Formula & Case & Functional & Remark & E_form(ε = -1%) − E_form(ε = 0), uniaxial σ ∥ [110], q = +1, EF = EV, lowest-energy orientation [meV] \\
\hline
Si & fluorine–zinc complex (F_i–Zn_Si), most stable configuration of each charge state & HSE06 hybrid DFT & the spin is unsure; a charge isn't stable at this strain & 87 \\